Simulation summary

compound  symmetry  functional  result
AlBNAs  Pmm2, #25  DFT (r2SCAN)  D(E) averaged from about 0.2 eV below to about 0.2 eV above EF 0.189 states/eV per atom; ⟨vF⟩ 8.432 10⁵ m/s
CdYAsSe  R3m  vdW-DF-cx  effective mass of electrons 0.16 m₀